Computed values

We ran r2SCAN+rVV10 on polar orthorhombic (Pca21) HfO2 with La on 6.25% of the cation sites and F on 3.12% of the anion sites (stress-free, one quasi-random Hf30La2O62F2 cell, uniform polarization reversal with the polar and spacer layers swapping roles) (remark: this method missed its lab check; real films switch at far lower fields) and found that its intrinsic Ec from the steepest slope of the path (forward) is 14.0 MV/cm and its intrinsic switching field from the maximum slope of the energy path, backward is 9.8 MV/cm.

We ran PBEsol on Gd,Nb-codoped polar orthorhombic ZrO₂ (Pca2₁) with 12.5% Gd and 12.5% Nb on the cation sites (at zero stress, one Zr₂₄Gd₄Nb₄O₆₄ SQS realization, spatially uniform switching, roles of polar and spacer layers exchanged) (remark: the same calculation in r2SCAN+rVV10 missed its lab check; real films switch at far lower fields) and found that its intrinsic Ec from the steepest slope of the path (forward) is 6.0 MV/cm and its intrinsic switching field from the maximum slope of the energy path, backward is 8.3 MV/cm.

We ran LDA on wurtzite AlN alloyed with Sc at 41.7% of cation sites, with Sc filling contiguous (0001) planes in turn (stress: 0, cell: Al₂₈Sc₂₀N₄₈, polarization switching: homogeneous, path: via layered hexagonal) (remark: the same calculation in r2SCAN+rVV10 missed its lab check; real films switch at far lower fields) and found that its intrinsic Ec from the steepest slope of the path (forward) is 8.3 MV/cm and its intrinsic switching field from the maximum slope of the energy path, backward is 9.6 MV/cm.

When polar orthorhombic (Pca21) ZrO2 with Ge on 6.25% of the cation sites ((111) film at +1% biaxial strain, one quasi-random Zr30Ge2O64 cell, uniform polarization reversal with oxygen crossing the cation planes, through Pbcm) is calculated with PBEsol (remark: the same calculation in r2SCAN+rVV10 missed its lab check; real films switch at far lower fields), the intrinsic Ec from the steepest slope of the path (forward) is 16.7 MV/cm and the intrinsic switching field from the maximum slope of the energy path, backward is 17.9 MV/cm.

When Mg/Hf co-substituted wurtzite AlN with cation-site fractions of 4.17% Mg and 4.17% Hf (zero stress, single Al₄₄Mg₂Hf₂N₄₈ SQS, homogeneous polarization switching via the nonpolar h-BN-like phase) is calculated with PBEsol (remark: the same calculation in r2SCAN+rVV10 missed its lab check; real films switch at far lower fields), the intrinsic Ec from the steepest slope of the path (forward) is 22.9 MV/cm and the intrinsic switching field from the maximum slope of the energy path, backward is 22.5 MV/cm.

We ran r2SCAN+rVV10 on polar orthorhombic (Pca21) HfO2 with In on 12.5% of the cation sites and Ta on 12.5% of the cation sites (stress-free, one quasi-random Hf24In4Ta4O64 cell, uniform polarization reversal with the polar and spacer layers swapping roles) (remark: this method missed its lab check; real films switch at far lower fields) and found that its intrinsic Ec from the steepest slope of the path (forward) is 14.7 MV/cm and its intrinsic switching field from the maximum slope of the energy path, backward is 13.7 MV/cm.

We ran LDA on polar orthorhombic Hf₀.₅Zr₀.₅O₂ (space group 29) with cation-site Sc at 6.25% and compensating O vacancies on 1.56% of the O sublattice (uniform switching through the tetragonal structure, (111) film, ε_biax = +2%, one quasirandom Hf₁₅Zr₁₅Sc₂O₆₃ cell) (remark: the same calculation in r2SCAN+rVV10 missed its lab check; real films switch at far lower fields) and found that its intrinsic Ec from the steepest slope of the path (forward) is 8.6 MV/cm and its intrinsic switching field from the maximum slope of the energy path, backward is 8.8 MV/cm.

We ran LDA on wurtzite AlN with Lu on 50% of the cation sites (stress-free, one quasi-random Al24Lu24N48 cell, uniform polarization reversal through the layered hexagonal structure) (remark: the same calculation in r2SCAN+rVV10 missed its lab check; real films switch at far lower fields) and found that its intrinsic Ec from the steepest slope of the path (forward) is 9.6 MV/cm and its intrinsic switching field from the maximum slope of the energy path, backward is 9.0 MV/cm.

When polar orthorhombic ZrO₂ (space group 29) with cation-site Ni at 3.12% and compensating O vacancies on 1.56% of the O sublattice (stress-free, single Zr₃₁NiO₆₃ special quasirandom structure, collective polarization reversal through the Pbcm intermediate with oxygen crossing the cation planes) is calculated with PBEsol (remark: the same calculation in r2SCAN+rVV10 missed its lab check; real films switch at far lower fields), the intrinsic Ec from the steepest slope of the path (forward) is 14.0 MV/cm and the intrinsic switching field from the maximum slope of the energy path, backward is 14.0 MV/cm.

When polar orthorhombic (Pca21) HfO2 with Sr on 3.12% of the cation sites and compensating vacancies on 1.56% of the O sites ((001) film at -3% biaxial strain, one quasi-random Hf31SrO63 cell, uniform polarization reversal with the polar and spacer layers swapping roles) is calculated with LDA (remark: the same calculation in r2SCAN+rVV10 missed its lab check; real films switch at far lower fields), the intrinsic Ec from the steepest slope of the path (forward) is 15.1 MV/cm and the intrinsic switching field from the maximum slope of the energy path, backward is 13.9 MV/cm.

When polar orthorhombic (Pca21) ZrO2 with Ti on 6.25% of the cation sites ((111) film at -3% biaxial strain, one quasi-random Zr30Ti2O64 cell, uniform polarization reversal through the tetragonal structure) is calculated with PBEsol (remark: the same calculation in r2SCAN+rVV10 missed its lab check; real films switch at far lower fields), the intrinsic Ec from the steepest slope of the path (forward) is 6.9 MV/cm and the intrinsic switching field from the maximum slope of the energy path, backward is 10.6 MV/cm.

When polar orthorhombic (Pca21) HfO2 with Sn on 3.12% of the cation sites and uncompensated vacancies on 3.12% of the O sites (stress-free, one quasi-random Hf31SnO62 cell, uniform polarization reversal with oxygen crossing the cation planes, through Pbcm) is calculated with PBEsol (remark: the same calculation in r2SCAN+rVV10 missed its lab check; real films switch at far lower fields), the intrinsic Ec from the steepest slope of the path (forward) is 21.8 MV/cm and the intrinsic switching field from the maximum slope of the energy path, backward is 15.6 MV/cm.

We ran LDA on polar orthorhombic HfO₂ (space group 29) with cation-site Al at 6.25% and compensating O vacancies on 1.56% of the O sublattice (unstressed, one Hf₃₀Al₂O₆₃ SQS, uniform polarization inversion, polar → tetragonal → reversed polar) (remark: the same calculation in r2SCAN+rVV10 missed its lab check; the tetragonal structure is distorted; real films switch at far lower fields) and found that its intrinsic Ec from the steepest slope of the path (forward) is 12.5 MV/cm and its intrinsic switching field from the maximum slope of the energy path, backward is 9.0 MV/cm.

We ran LDA on Sc-doped polar orthorhombic (Pca2_1) Hf₀.₅Zr₀.₅O₂ with Sc on 6.25% of cation sites, compensating vacancies on 1.56% and uncompensated vacancies on 3.12% of the O sites (stress-free, single Hf₁₅Zr₁₅Sc₂O₆₁ special quasirandom structure, collective polarization reversal through the Pbcm intermediate with oxygen crossing the cation planes) (remark: the same calculation in r2SCAN+rVV10 missed its lab check; real films switch at far lower fields) and found that its intrinsic Ec from the steepest slope of the path (forward) is 15.2 MV/cm and its intrinsic switching field from the maximum slope of the energy path, backward is 14.7 MV/cm.

When Pca21-phase HfO₂ doped with 6.25% Y and 3.12% Ti (cation-site basis) and containing 1.56% compensating O vacancies (O-site basis) (at zero stress, one Hf₂₉Y₂TiO₆₃ SQS realization, spatially uniform switching, roles of polar and spacer layers exchanged) is calculated with r2SCAN (remark: the same calculation in r2SCAN+rVV10 missed its lab check; another path to the same state is lower; real films switch at far lower fields), the intrinsic Ec from the steepest slope of the path (forward) is 14.9 MV/cm and the intrinsic switching field from the maximum slope of the energy path, backward is 11.7 MV/cm.

When Pca21-phase HfO₂ doped with 6.25% La and 6.25% Sc (cation-site basis) and containing 3.12% compensating O vacancies (O-site basis) (stress-free, single Hf₂₈La₂Sc₂O₆₂ special quasirandom structure, collective polarization reversal through the Pbcm intermediate with oxygen crossing the cation planes) is calculated with r2SCAN+rVV10 (remark: this method missed its lab check; real films switch at far lower fields), the intrinsic Ec from the steepest slope of the path (forward) is 17.9 MV/cm and the intrinsic switching field from the maximum slope of the energy path, backward is 17.4 MV/cm.